First-principles data

C10H8Cl2CuI2N2 (P-1, #2), +0.5% uniaxial strain along [100]; HSE06+D3(BJ); largest atomic spin magnetic moment 0.672 Bohr magnetons
Br6CdCrK (P312, #149), +0.5% biaxial strain in the (0001) plane; HLE17; largest atomic spin magnetic moment 3.360 Bohr magnetons
Na2O4ScTi (P2/m, #10), +2.4% biaxial strain in the (001) plane, other dimensions held; HSE06; largest atomic spin magnetic moment 0.871 Bohr magnetons
CrF6K (R-3, #148), spins parallel; SOGGA; largest atomic spin magnetic moment 0.987 Bohr magnetons
CuS2C2O6F6 (P-1), -1.5% uniaxial strain along [010], other dimensions held; LDA+U; largest atomic spin magnetic moment 0.713 Bohr magnetons
CoNi3 (P-6m2, #187); PBEsol+SOC; largest atomic spin magnetic moment 1.691 Bohr magnetons; largest single-atom μ_orb (magnitude) 0.070 Bohr magnetons [experiment: CoNi3 (Fm-3m): ordered moment = 1.9 μB (for Co, neutron diffraction)]
MnO4Rb3 (I-42m, #121); DD-r2SCANH; largest atomic spin magnetic moment 1.980 Bohr magnetons
Ba3IrO6 (C2/m, #12); SCAN; largest atomic spin magnetic moment 0.000 Bohr magnetons
NiO2Zn (Pmmm, #47); CAM-B3LYP; largest atomic spin magnetic moment 1.669 Bohr magnetons
Cl2CoF2Na2 (C2/m, #12), spins parallel; PBEsol; largest atomic spin magnetic moment 2.536 Bohr magnetons
CrI6LiRb2 (P-3m1, #164), -2.25% biaxial strain in the (0001) plane, other dimensions held; MS0; largest atomic spin magnetic moment 2.997 Bohr magnetons
H2VO3 (C2/c), spins ferromagnetic; MGGAC; largest atomic spin magnetic moment 1.084 Bohr magnetons
BiGaNi2O6 (R3, #146), -3.6% biaxial strain in the (11-20) plane; r²SCAN; largest atomic spin magnetic moment 1.478 Bohr magnetons; strain energy 23.63 meV/atom; mean biaxial stress (tension positive) -10.42 GPa
Ag9NiTa2 (P4/mmm, #123), on the lattice of Ta2Pt9Ni; HSE06 (remark: doubtful); largest atomic spin magnetic moment 1.513 Bohr magnetons
NaO3Ru (R-3c, #167); PBEsol (remark: not the ground state; doubtful); largest atomic spin magnetic moment 0.476 Bohr magnetons
FeNaS2 (I-42d, #122), on the lattice of AgFeS2; PBEsol; largest atomic spin magnetic moment 2.530 Bohr magnetons